Calculations on the removal of one surface atom as Ag(g) on initially bare Ag(111), after adsorbing 6.9 S per nm² (0.86 nm² cell) with rev-vdW-DF2//r2SCAN+rVV10 (remark: not checked against measurements; a rebuilt layer, which a real surface needn't reach; an upper bound) yield a removal energy at the easiest site found, with any ligands taken from the surface of 2.77 eV.
Calculations on the removal of one surface atom as Rh(g) on clean Rh(100) surface after uptake of 7.0 H atoms/nm² (surface area of 1.15 nm² per cell) with RPBE//r2SCAN+rVV10 (remark: not checked against measurements; an upper bound) yield a removal energy at the easiest site found, with any ligands taken from the surface of 5.56 eV.
With rev-vdW-DF2//r2SCAN+rVV10, we obtain for the removal of one surface atom as GeBr(g) on H-capped Ge(100)-(2×1) dimer surface, one H per dimer atom, after Br substitution of 6.3 H per square nanometre (surface area of 1.28 nm² per cell) (remark: not checked against measurements; an upper bound) a removal energy at the easiest site found, with any ligands taken from the surface of 3.96 eV.
With rev-vdW-DF2//r2SCAN+rVV10, we obtain for the removal of one surface atom as Ta(g) on initially bare cubic TaN(100), after replacing 2.6 N per nm² by 2 O each (0.77 nm² cell) (remark: not checked against measurements; a rebuilt layer, which a real surface needn't reach; an upper bound; r2SCAN+rVV10's magnetism here may be an artefact; the starting surface has a lower form) a removal energy at the easiest site found, with any ligands taken from the surface of 9.42 eV.